Calculated properties

- V₄Mo₃Cr (P4/mmm): r²SCAN bulk modulus 194 GPa
- Hf₂Ni₂Zn (P4/mbm): r²SCAN bulk modulus 151 GPa
- CaIr₂GaGe (P4/nmm): r²SCAN bulk modulus 146 GPa
- Sc₃Cu₂Al (P4/mmm): r²SCAN bulk modulus 90 GPa
- Pt₃Sb₂ (Ibam): r²SCAN bulk modulus 149 GPa
- TiMo₃ (Immm): r²SCAN bulk modulus 226 GPa
- ScSe₂ (P-1): r2SCAN+rVV10 bulk modulus 33 GPa
- LaY₄Se₅ (R-3m): r²SCAN bulk modulus 81 GPa
- GaTaO₄ (Pnc2): r²SCAN bulk modulus 215 GPa
- Sr2Ag7Al3 (P2/m): r²SCAN bulk modulus 71 GPa
- VMo₁₁ (Immm): r²SCAN bulk modulus 267 GPa
- RbAuH₄ (C2/c): r²SCAN bulk modulus 11 GPa